Computed values

The reaction [C4H8O]* + Ru(chd)(CO)3 → [C4H8O]Ru(chd)(CO)2* + CO (Ru(chd)(CO)3 = tricarbonyl(1,3-cyclohexadiene)ruthenium) at a full inhibitor layer of butanal (bound by butanal → C4H8O*; 0.9 per nm²) on amorphous Si3N4 film surface with NH2 and NH site densities of 4.3 and 4.3 nm⁻², respectively (1.16 nm² periodic slab model) was studied in HSE06-D3(BJ)//r2SCAN+rVV10 (remark: not checked against measurements; a structure isn't fully relaxed; from a constrained structure, not a true saddle; its edge-sharing tetrahedra may be unusually reactive; one patch of a glass that a learned potential made; the slab has a lower form), where its E_TS − E(separated reactants) equals 3.49 eV and its barrier height measured from the adsorbed state equals 4.39 eV. Within rev-vdW-DF2//r2SCAN+rVV10, the reaction Mo(PhEt)2 → Mo(PhEt)* + PhEt* (Mo(PhEt)2 = bis(ethylbenzene)molybdenum) on Mo (110), bare (1.12 nm² periodic slab model) (remark: r2SCAN+rVV10 missed its lab check on barriers; a higher saddle may lie on the way; a structure isn't fully relaxed; crowded by its periodic images; the saddle may be that of another motion) is found to have an E_TS − E(separated reactants) of -2.90 eV. Within rev-vdW-DF2//r2SCAN+rVV10, the reaction Hf(NMe2)4 → Hf(NMe2)3* + NMe2* (Hf(NMe2)4 = tetrakis(dimethylamido)hafnium) at a full inhibitor layer of butanoic acid (bound by nPrCOOH → C4H7O2* + ½ H2; 6.3 per nm²) on Ru (0001), bare (1.57 nm² periodic slab model) (remark: not checked against measurements; a structure isn't fully relaxed; a surface atom is drawn up, over an unknown barrier; from a constrained structure, not a true saddle; the inhibitors move aside, over an unknown barrier) is found to have an E_TS − E(separated reactants) of 6.83 eV, a barrier height measured from the adsorbed state of 7.31 eV and a shift of the transition-state energy by the inhibitor, inhibited less uninhibited surface, each at its best site of 9.39 eV. The reaction [C4H7O]* + HfI4 → I* + [C4H7O]HfI3* at a full inhibitor layer of butanal (bound by butanal → C4H7O* + ½ H2; 4.0 per nm²) on W (110), bare (1.48 nm² periodic slab model) was studied in r2SCAN+rVV10 (remark: not checked against measurements; the top may be a constrained point on the way into the layer), where its E_TS − E(separated reactants) equals -0.07 eV. Within r2SCAN+rVV10, the reaction Si-O + HBr → Si-Br + H-O of one molecule with one Si-O bond in amorphous SiO2 (at one 1.63 Å bond picked for a low transition state, with the attacked Si bonded to 4 O, and the leaving O to 2 Si at an angle of 122° to the bond) (remark: barely checked against measurements; a learned potential made the glass; probably about 0.2 eV too low, to judge by coupled cluster on molecules) is found to have an E_TS (vs. free gas + empty glass) of 0.72 eV and an activation energy relative to the molecule's lowest-energy state next to the bond of 1.22 eV. The reaction O-H* + Mo(NMe2)4 → O-Mo(NMe2)3* + HNMe2 (Mo(NMe2)4 = tetrakis(dimethylamido)molybdenum) at a full inhibitor layer of bis(dimethylamino)dimethylsilane (bound by SiMe2(NMe2)2 + H* → SiC4H12N* + C2H7N; 1.8 per nm²) on amorphous Al2O3 with 7.2 OH per nm² (1.11 nm² cell) was studied in rev-vdW-DF2//r2SCAN+rVV10 (remark: not checked against measurements; from a constrained structure, not a true saddle; one patch of a glass that a learned potential made; the slab has a lower form), where its E_TS − E(separated reactants) equals 0.87 eV, its barrier height measured from the adsorbed state equals 1.43 eV and its shift of the transition-state energy by the inhibitor, inhibited less uninhibited surface, each at its best site equals 1.77 eV. Within ωB97M-V//r2SCAN+rVV10, the reaction [C4H4N]* + Hf(NMe2)4 → NMe2* + [C4H4N]Hf(NMe2)3 (Hf(NMe2)4 = tetrakis(dimethylamido)hafnium) at a full inhibitor layer of pyrrole (bound by pyrrole + OH* → C4H4N* + H2O; 3.3 per nm²), less one molecule per cell, on a-HfO2 (6.7 OH/nm²) (1.19 nm² periodic slab model) (remark: not checked against measurements; from a constrained structure, not a true saddle; one patch of a glass that a learned potential made; the products lie above the transition state) is found to have an E_TS − E(separated reactants) of -0.75 eV. The reaction [CHO2]* + MoO2Cl2 → Cl* + [CHO2]MoO2Cl* at a full inhibitor layer of HCOOH (bound by HCOOH → CHO2* + ½ H2; 5.6 per nm²) on bare TiN(100) (1.78 nm² cell) was studied in rev-vdW-DF2//r2SCAN+rVV10 (remark: not checked against measurements; from a constrained structure, not a true saddle; the constraint may raise the top), where its E_TS − E(separated reactants) equals 0.47 eV and its barrier height measured from the adsorbed state equals 0.94 eV.